DFT results

- LiReSbBi in #139: PW91 density of states within about 0.2 eV of the Fermi level 0.703 states/eV per atom, spin polarisation near the Fermi level 10.58 %
- WC2 (tungsten carbide) in #180: DFT-r2SCAN density of states within about 0.2 eV of the Fermi level 0.307 states/eV per atom